Computed values

crystal, theory, remark, threshold shift [V], added thickness [Å], energy per cation from its crystalline oxide [eV]
a-SiO2/largely crystalline HfO2 stack with a dipole layer of 75% Al/25% Ca oxide, r²SCAN, a learned potential made the glass, -0.211, 1.964, 0.080
"a-SiO2/largely crystalline HfO2 with a layer of (Ga,In)O_x, Ga:In = 50:50, at 10.9×10¹⁴ cations/cm²", r²SCAN, a learned potential made the glass; this method failed its lab check, -0.045, 3.326, 0.282